DFT results

Hf2ZrSiO8 (P2), on the lattice of Hf2ZrTiO8; SCAN; electron band mass: 1.05 m_0
ZrSi₃O₈ (P4̄m2, #115), -1.5% equibiaxial strain in (001); PBEsol; electron band mass: 0.77 m_0
HfGeTi2O8 (Pmm2), -2% biaxial strain in the (001) plane; rev-vdW-DF2; electron band mass: 0.59 m_0
MgZnF4 (I41/amd), at 5 GPa; PBE+D3; electron band mass: 0.45 m_0
ordered Sn₀.₁Ge₀.₁Si₀.₈C (Pm, #6), +1.8% shear deformation between [001] and [010]; GFN1-xTB (tight binding); electron band mass: 0.49 m_0
WMoS4 (Pm), +1.5% biaxial strain in the (001) plane; PBE+D3(BJ) (remark: doubtful); electron band mass: 0.58 m_0
Zr₁₁VO₂₄ (Pmm2, #25), +3% equibiaxial strain in (001); PBE (remark: doubtful: the gap is so narrow that the bands may be inverted); electron band mass: 3.02 m_0
MgSnO₃ (magnesium metastannate) (P4mm, #99), fixed MgGeO₃ cell; vdW-DF; electron band mass: 0.27 m_0
anti-CdCl2-type Cs2O (R-3m), -3.6% biaxial strain in the (0001) plane, other dimensions held; MS2; electron band mass: 0.40 m_0
K₄TeO₅ (P1̄, #2); PBE; electron band mass: 0.50 m_0
ordered Sc₀.₅In₀.₂₅Al₀.₂₅N (R3̄m, #166), +2.4% equibiaxial strain in (0001); PBEsol; electron band mass: 0.54 m_0
GaAl₂Sb₃ (Imm2, #44), uniaxial strain ∥ [010]: +0.75%; PBEsol; electron band mass: 0.15 m_0
rutile SnO2 (P42/mnm), +2% biaxial strain in the (001) plane, other dimensions held; GLLB-SC; electron band mass: 0.22 m_0; vs expt.: unstrained SnO2 (P42/mnm): electron mass 0.3 m_e (density-of-states)
ordered ZnS₀.₂₅Se₀.₅Te₀.₂₅ (P3m1, #156), +1.6% equibiaxial strain in (0001); PBE; electron band mass: 0.10 m_0
ordered Si₀.₂₅Ge₀.₇₅O₂ (C2, #5), uniaxial strain ∥ [100]: +3%; r2SCAN; electron band mass: 0.50 m_0
thortveitite-type yttrium disilicate, -0.8% equibiaxial strain in (100); PBE; electron band mass: 0.53 m_0
ordered W₀.₂₅Mo₀.₇₅S₀.₇₅Te₁.₂₅ (Pm, #6), -1.6% equibiaxial strain in (001); PBEsol (remark: doubtful); electron band mass: 0.55 m_0
BeZn₂SSe₂ (P3m1, #156); r2SCAN; electron band mass: 0.18 m_0
GaAlSe3 (Cm); SCAN; electron band mass: 0.17 m_0
PbHgTe₂ (R3m, #160); r2SCAN+D3(BJ); electron band mass: 0.28 m_0
HfZr₂GeO₈ (Amm2, #38); PBEsol; electron band mass: 0.60 m_0
Zr₃N₂O₃ (Cmcm, #63); PBE; electron band mass: 0.88 m_0
ZrGeSiO₆ (P2, #3); r2SCAN; electron band mass: 0.69 m_0
Rb₂Se₃ (Cmc2₁, #36), uniaxial strain ∥ [010]: -2.25%; vdW-DF-C09; electron band mass: 0.52 m_0
GeSi₂O₆ (C222, #21), -1% equibiaxial strain in (100); optB88-vdW; electron band mass: 0.55 m_0
Sc₂InAl₃Mg₃O₁₂ (Cm, #8); PBEsol; electron band mass: 0.40 m_0
ordered AlSb₀.₂₅As₀.₇₅ (P4̄3m, #215); PBE; electron band mass: 0.13 m_0
Hf₃Si₃N₈ (C2, #5); r2SCAN; electron band mass: 0.69 m_0
ordered Sn₁.₅Ge₀.₅SiN₄ (Pm, #6), uniaxial strain ∥ [001]: +2%; PBEsol+D3; electron band mass: 0.23 m_0
La₂YLuO₆ (P3m1, #156), -1% equibiaxial strain in (0001); PBE; electron band mass: 1.63 m_0
defect chalcopyrite ZnGa2Se4 (I-4); PBE; electron band mass: 0.14 m_0
CaPbHfTiO₆ (Pm, #6), under 12 GPa; PBEsol (remark: doubtful: the cells may differ in a second way, such as a distortion that only some of them made, so their differences needn't come from the stated change); electron band mass: 0.69 m_0